DFT results

TaTi2C3 [Immm, no. 71], (010) face, 4.4 Å thick film | DFT (PBE) | surface energy: 1.8 J/m²
hexagonal WSi2 [P6222], (0001) surface, 6.6 Å film | DFT (PBE) | surface energy: 2.0 J/m²